Calculated properties

formula & case & method & vacuum work function [eV] & measured \\
\hline
C54-titanium disilicide & (001) surface plane, 8.5 Å thin film & PBE & 3.71 & TiSi2 (Fddd): work function 3.95 eV \\
WMo intermetallic & (001)-cut slab, approx. thickness: 13 Å, orientation: {110} (parent cubic basis), substitution: Nb for outermost Mo & PBEsol & 4.70 & - \\